free-standing SnO2 in the rutile structure (P42/mnm, (110) slab, thickness = 6 cation layers), p(2×1), clean surfaces, 1 Ge on Sn sites per 43 Å², dopants in the top cation layer; r2SCAN+rVV10 (remark: this method missed its lab check); segregation energy from the film's middle (negative if favorable): -0.147 eV per Ge
a free-standing (010) film of 6 cation layers cut from polar orthorhombic (Pca21) Hf0.5Zr0.5O2, polar axis c, Hf and Zr in alternate planes, 2×1 cell, bare, doped with 1 Ge for Hf per 53 Å² cell, dopants in the second cation layer; r2SCAN+rVV10 (remark: this method missed its lab check); segregation energy from the film's middle (negative if favorable): -0.458 eV per Ge